DFT results

crystal; space group; functional; remark; alloy formation enthalpy from the R-3m parent compounds MnS₂ and MoS₂ [meV/atom]
MnMo3S8; R-3m; HSE06; doubtful: it includes the strain energy of another functional's geometry; 66.50